First-principles data

r²SCAN+U gives Li2CaNpF8 (#5) a volume of 12.3 Å³/atom.
r²SCAN predicts that Y2Pt2Sn (Cmmm) has a states at the Fermi level per eV per atom of its element (Y 4d) of 0.52, a states at the Fermi level per eV per atom of its element (Pt 5d) of 0.18, a states at the Fermi level per eV per atom of its element (Sn 5s) of 0.041 and a states at the Fermi level per eV per atom of its element (Sn 5p) of 0.58.